Crystal, System, Method, Formation energy with Fermi level in mid gap [eV]
ekanite (Ca2ThSi8O20), "Nb(Th), optimal growth conditions for forming the defect", r²SCAN with HSE06 band edges, 2.27